Simulation summary

crystal	method	result
film of rhombohedral Zr3O(0001) on trigonal MgBr2(0001), fit 2	r²SCAN+rVV10	shortest distance across 3.27 Å; interface dipole 1.25 eV
Pnma Ru2Si(100) on Pnma Bi2S3(100)	r²SCAN+rVV10	shortest distance across 2.23 Å; interface dipole -0.207 eV
Fm-3m Pt(111) on C2/c Al2Ge2O7(11-1)	r²SCAN+rVV10	shortest distance across 2.11 Å; interface dipole 0.332 eV
film of tetragonal WO3(001) on cubic C(100)	r²SCAN+rVV10	shortest distance across 1.26 Å
film of marcasite-type NiSb2(010) on rhombohedral Th3N4(01-15)	r²SCAN+rVV10	shortest distance across 2.04 Å; interface dipole 1.64 eV
film of cubic LuMg(100) on monoclinic La2Si2O7(011)	r²SCAN+rVV10	shortest distance across 2.13 Å; interface dipole 3.27 eV
Pnma IrSi(011) on Ima2 Ca2Ga2O5(010)	r²SCAN+rVV10	shortest distance across 1.67 Å; interface dipole 0.978 eV
Pnma TiSi(001) on P-3m1 CaMg2Bi2(0001)	r²SCAN+rVV10	shortest distance across 2.63 Å; interface dipole 0.648 eV
P63/mmc Ti2AlC(0001) on P4/mmm TlAlF4(001)	r²SCAN+rVV10	shortest distance across 2.64 Å; interface dipole 1.24 eV
film of fcc Ag(111) on HfO2(011) (Pbca)	r²SCAN+rVV10	shortest distance across 2.29 Å; interface dipole 0.463 eV
I4/mmm Sr2TiO4(001) on Fd-3m MgAl2O4(100)	r²SCAN+rVV10	shortest distance across 1.78 Å
film of cubic CoAl(111) on rhombohedral KSmS2(0001), fit 4	r²SCAN+rVV10	shortest distance across 3.36 Å; interface dipole 2.24 eV